Calculated properties

Formula & System & Functional & Remark & Result \\
\hline
Si-Si bond cleavage in Si(OH)3-SiH3 (a cluster model of silicon) by HF in aqueous solution & 1 M etchant, 6 more waters treated explicitly, associative channel & ωB97M-V/C-PCM//B3LYP-D4 & this method missed its lab check & Gibbs energy of the reactant complex relative to the separated reactants (25 °C) 18.7 kJ/mol; Gibbs energy of the first transition state relative to the separated reactants (Si-F forms, 25 °C) 67.1 kJ/mol; Gibbs energy of the intermediate relative to the separated reactants (adduct, 25 °C) 54.1 kJ/mol; Gibbs energy of the second transition state relative to the separated reactants (Si-Si breaks and H transfer, 25 °C) 78.1 kJ/mol; Gibbs energy of the product complex relative to the separated reactants (25 °C) -116.1 kJ/mol \\
the aqueous cleavage of the Si-N bond of Si(NHSiH3)3-NH2 (a cluster model of silicon nitride) by HF with acetic acid & 3 further explicit waters, etchant at 1 mol/L, its parts already together, associative path & ωB97M-V/C-PCM//B3LYP-D4 & this method missed its lab check & Gibbs energy of the reactant complex relative to the separated reactants (25 °C) -2.9 kJ/mol; Gibbs energy of the first transition state relative to the separated reactants (Si-F forms, 25 °C) 20.4 kJ/mol; Gibbs energy of the intermediate relative to the separated reactants (adduct, 25 °C) -32.1 kJ/mol; Gibbs energy of the second transition state relative to the separated reactants (Si-N breaks, 25 °C) -7.8 kJ/mol; Gibbs energy of the product complex relative to the separated reactants (25 °C) -61.8 kJ/mol \\